Q: What does harmonic transition-state theory on optB88-vdW//rev-vdW-DF2 give for breakdown of SiH2CH3 already adsorbed on ruthenium (0001) into CH3* and SiH2* (remark: the same calculation in rev-vdW-DF2 missed its lab check on barriers; a bond is so stretched that an adsorbate may be little more than its pieces; the barrier may be far too high, as the path may not begin at the reactant's lowest pose)?
A: The log10 of the forward rate constant in s⁻¹ (200 °C) is 0.9, the log10 of the forward rate constant in s⁻¹ (300 °C) is 2.8 and the log10 of the forward rate constant in s⁻¹ (400 °C) is 4.2.

Task: estimate the harmonic transition-state theory on RPBE//rev-vdW-DF2 result for N2 dissociation (N2* → 2 N*) on Mo(110) with 12.5 preadsorbed NH per nm² (surface cell area 1.12 nm²) (remark: the layer rearranges into a higher form than its reference, and a lower one may exist).
Answer: log10 of the forward rate constant in s⁻¹ (200 °C) -4.7, log10 of the forward rate constant in s⁻¹ (300 °C) -1.8, log10 of the forward rate constant in s⁻¹ (400 °C) 0.3, log10 of the backward rate constant in s⁻¹ (300 °C, per site at unit coverages) -10.4 and log10 of the reaction probability per collision from the gas (300 °C, if the layer doesn't block it) -17.9